Task: estimate the r²SCAN result for Ba2SrB6O12 (R-3c).
Answer: modulus of elasticity in shear 18.5 GPa, E 49.5 GPa, lateral contraction ratio ν 0.34, volumetric mass density 3.69 g/cc, incompressibility K 41.1 GPa and universal elastic anisotropy (A_U) 6.5

Q: What does r²SCAN give for Ti4Rh3Cu4 (Immm, #71)?
A: The single-crystal elastic constant C11 is 251 GPa, the single-crystal elastic constant C12 is 169 GPa, the single-crystal elastic constant C13 is 115 GPa, the single-crystal elastic constant C22 is 229 GPa, the single-crystal elastic constant C23 is 151 GPa and the single-crystal elastic constant C33 is 280 GPa.

Q: What does r²SCAN give for Y2ZrIn (P4/mmm)?
A: The mean atomic volume is 28 Å³ per atom.

Task: estimate the HSE result for NpIBr3 (Pmma).
Answer: calculated minimum direct band gap 1.87 eV

Q: What does r2SCAN+rVV10 give for PbHg2S2I2 (P4/mbm)?
A: The E(VB) − E(VB−1) is 0.00 eV.

Task: estimate the r2SCAN+rVV10 result for NaAgReCl6 (P-31c, #163).
Answer: closest Re–Cl contact distance 2.37 Å, closest Na–Cl contact distance 2.70 Å and closest Ag–Cl contact distance 2.73 Å

Q: What does r²SCAN give for SrRhZn (Pnma, #62)?
A: The mean atomic volume is 21 Å³ per atom.

Q: What does r2SCAN+U give for Sr3TiMo2O9 (C2, #5)?
A: The mean atomic volume is 13 Å³ per atom.

Task: estimate the r²SCAN result for Zr2Pt9Al (P4/mmm, #123).
Answer: ΔE_f -1.0 eV atom⁻¹

Q: What does HSE give for α-S (Fddd)?
A: The calculated E_g is 3.0 eV.
Experiment gives it a band gap of 2.6 eV (orthorhombic).

Q: What does r2SCAN shifted to the HSE06 gap give for K2B2S7 (C2/c, #15)?
A: The refractive index at 589 nm at 12° to the c axis is 1.99, the refractive index n_b at 589 nm is 1.99 and the refractive index at 589 nm for light polarized at 45° to a is 2.33.

Task: estimate the r2SCAN+U+rVV10 shifted to the HSE06 gap result for K2InTiBr6 (P-1).
Answer: long-wavelength index of refraction 1.99, high-frequency relative permittivity 3.96, optical constant n at 589 nm 2.18, static electronic birefringence 0.052, birefringence at 589 nm 0.066 and direct absorption onset at α = 1 μm⁻¹ 2.39 eV

Q: What does r²SCAN give for IrPtSb4 (P21/c)?
A: The imaginary part of the interband dielectric function at 0.5 eV is 38, the imaginary part of the interband dielectric function at 0.75 eV is 10, the imaginary part of the interband dielectric function at 1 eV is 13, the imaginary part of the interband dielectric function at 1.25 eV is 14, the imaginary part of the interband dielectric function at 1.5 eV is 12 and the imaginary part of the interband dielectric function at 2 eV is 22.

Task: estimate the r2SCAN+rVV10 result for BaTaP (P4/nmm, #129).
Answer: electronic density of states N(E_F) with SO coupling 0.32 per eV per atom

Q: What does r²SCAN give for Li5SbS3I2 (Pnnm, #58)?
A: The ΔE_f is -1.2 eV atom⁻¹.

Q: What does r2SCAN shifted to the HSE06 gap give for Zn4AsNBr2 (I-4, #82)?
A: The calculated onset–gap separation (E_onset − E_gap) is 0.04 eV, the direct absorption onset at α = 10 μm⁻¹ is 3.64 eV, the direct optical absorption coefficient α at λ = 589 nm is 0.00 per μm and the ideal PCE at 0.5 μm absorber thickness (direct transitions only) is 15.6 %.